We ran HSE06 on r²SCAN geometries on a Zn atom (bonded to 5 O; 3.76 Å from the defect) at an O vacancy with one H 3.0 Å away (charge -1; as H on metal; the missing O was bonded to 1 Ga and 2 Zn; the metals nearest to the vacant site are Ga at 1.6 Å, Zn at 1.7 Å, Zn at 2.0 Å, Zn at 3.0 Å and Zn at 3.2 Å) in amorphous mixed oxide of indium, gallium and zinc in the atomic proportions 5:1:3 (remark: such values missed their lab check; a learned potential made the glass; it may ionize in a larger cell; metals trap two of the electrons, and in HSE06 such forms are almost never as stable as charge +1) and found that its ⁶⁷Zn quadrupolar coupling constant C_Q is 19.3 MHz.
When an Al atom (bonded to 3 C, and to As of the surface) of intact adsorbed AlEt3 on bare GaAs(110) surface (adsorption density 0.74 nm⁻²) is calculated with HSE06 ΔSCF on r²SCAN+rVV10 geometries (remark: its lab check passed, but had no case like this; partly dissociated, with a bond stretched by over 18%; its calibration, in a metal, may not carry over), the BE(Al 2p3/2) relative to E_vac of the surface prior to adsorption (single-line experimental calibration) is 78.08 eV.
We ran DFT (r2SCAN) on oxygen-site fluorine in hexagonal La2O3 (space group P-3m1, no. 164) (O site with La coordination number 6 and average bond distance 2.73 Å, supercell moment 1 μB for charge 0, 0 μB for charge -1, metastable atomic arrangement for charge -1) (remark: one charge would lose its carrier to a band; the host itself traps this carrier about as well; this method missed its lab check) and found that its transition level ε(0/-) measured from the VBM is 4.26 eV and its transition level ε(0/-) measured down from the CBM is -0.04 eV.
We ran DFT (r2SCAN) on an O atom (neighbours Zn at 1.95 Å (which has 3 O), Zn at 1.99 Å (4 O), Ga at 2.06 Å (5 O), Zn at 2.11 Å (5 O); 2.63 Å from the defect) at an O vacancy (charge +2; the missing O was bonded to 4 Zn; nearest metals Zn at 2.2 Å, Zn at 2.6 Å, Zn at 2.8 Å, Ga at 3.1 Å and Zn at 3.3 Å) in amorphous Ga-Zn oxide (Ga:Zn = 1:2) (remark: not checked against measurements; a learned potential made the glass; includes a lasting rearrangement of the glass; without the cell's charged background, about 0.2 eV higher per unit of positive charge; with the core hole its sign may differ) and found that its initial-state oxygen 1s core-electron binding energy minus its mean value in the film without defects is 0.32 eV and its initial-state contribution to the O 1s binding energy shift, referenced to the same atom with no defect present is 0.68 eV.
When titanium-site osmium in rutile TiO2 (space group P4_2/mnm, no. 136) (charge +1, spin 3/2, about D2h symmetry, nucleus: Os with 6 O at 1.94 to 1.96 Å, part of the defect and with the most spin) is calculated with hybrid DFT (HSE06) (remark: transition-metal guests' couplings missed their lab check; much of the isotropic part may be the PAW potential's error; the PAW potential made test molecules' isotropic parts too large; the orbital term is left out, and may be large; the isotropic part lacks core polarization; in a test radical the isotropic part was over 25% off the all-electron value), the smallest-magnitude principal value of the ¹⁸⁹Os hyperfine tensor is -312 MHz, the principal ¹⁸⁹Os hyperfine coupling constant (second largest in magnitude) is -314 MHz and the largest-magnitude principal value of the ¹⁸⁹Os hyperfine tensor is -317 MHz.
When silicon-site phosphorus adjacent to hafnium-site yttrium in hafnon (HfSiO4) (lowest-energy configuration for each charge state) is calculated with DD-r²SCAN (remark: not checked against measurements), the relaxation volume (charge state -2, electron reservoir at the VBM) is 13.9 Å³, the charge-state -2 relaxation volume, Fermi level pinned to the conduction band edge is 6.1 Å³, the slope of defect formation energy vs. (001) biaxial tensile strain, charge state -2, Fermi level at VBM is -206 meV/%, the rate of change of the formation energy with uniaxial-stress tensile strain along [100], q = -2, Fermi energy at the valence band edge, lowest value over orientations is -101 meV/% and the max ∂E_form/∂ε for [100] uniaxial stress, tension positive, maximum taken over orientations, charge state q = -2, ε_F = VBM is -94 meV/%.
When randomly placed Sn atoms on Rh sites in Rh (space group Fm-3m) (12.0 per 100 lattice sites) is calculated with r²SCAN on PBEsol geometries, the approximate Rh share of the projected DOS at the Fermi level is 98 % and the approximate Sn share of the projected DOS at the Fermi level is 2 %.
When anatase-type TiO2 containing 1 interstitial H and 1 Ti-site Er for every 16 formula units (lowest-energy configuration found, zero stress, space group Pm, axes of the ideal anatase cell with a ≤ b) is calculated with r²SCAN+rVV10 (remark: this method missed its lab check), the soft-mode frequency along the a axis is 245 cm-1, the soft-mode frequency ω_s in the b direction is 235 cm-1, the soft-mode frequency along the c axis is 323 cm-1, the soft-mode share of the a-axis lattice permittivity is 0.52, the relative weight of the soft mode in the phonon part of the permittivity (E ∥ b) is 0.11 and the soft-mode fraction of the ionic dielectric constant along c is 0.18.
We ran r²SCAN+rVV10 on the band of the symmetric Si-C stretch of CH3 bonded to Si (mixed with the Si-O stretch of O bonded to C and Si; motion of the slab's own bonds; one mode per cell) at the reacting site after the step O-H* + SiMe3(OMe) → O-SiMe2(OMe)* + CH4 on α-cristobalite SiO2(101) with 4.9 single silanols per nm² (1.6 nm² cell) (remark: the product may have lower forms; less sure, as it couples to atoms that were held) and found that its assigned motion's contribution to the vibrational band is 46 %.
When a surface O atom (bonded to Hf, and to Hf of the adsorbate; 0.3 Å below the adsorbate-free surface's top heavy atom) beside the adsorbed product of the step O-H* + O-Hf(NMe2)3* → (O)2Hf(NMe2)2* + HNMe2 (earlier: Hf(NMe2)4 binds at O-H and loses NMe2 as HNMe2) on HfO2 (amorphous, 6.7 surface OH per nm²) (adsorption density 0.84 nm⁻²) is calculated with HSE06 ΔSCF on r²SCAN+rVV10 geometries (remark: its lab check passed, but had no case like this; one small patch, and a learned potential made the glass; the product may have lower forms), the BE(O 1s) relative to E_vac of the surface prior to adsorption (single-line experimental calibration) is 534.07 eV and the XPS chemical shift of O 1s from the substrate component is -0.28 eV.
When gaseous ClF5 (name: chlorine pentafluoride) is calculated with binary-encounter-Bethe (BEB) theory on G0W0 levels//ωB97X-D3(BJ) (remark: not checked against measurements), the total electron ionization cross section at 200 eV is 8.20 Å², the total electron ionization cross section at 500 eV is 5.49 Å² and the total electron ionization cross section at 1000 eV is 3.51 Å².
We ran RPBE//r²SCAN+rVV10 on the etch step (*Ge)2GeBr2 + H2O(g) → (*Ge)GeBr2(OH) + *GeH (H2O breaking the Ge-Ge back bond; once the site has reacted with 1 Br2) on (2×1) Ge(100) with one bromine atom chemisorbed on each atom of the surface dimers (1.28 nm² slab model) (remark: r2SCAN+rVV10 missed its lab check on barriers; a higher saddle may lie on the way; includes the strain of a crowded layer; one ligand starts as a bridge to another atom; other bonds change too; the saddle covers only a later part of the step) and found that its forward barrier from the adsorbed state is 0.43 eV, its relative TS energy (separated reactants = 0) is 0.82 eV and its E_a,overall (largest value of later-state energy minus earlier-state energy) is 0.82 eV.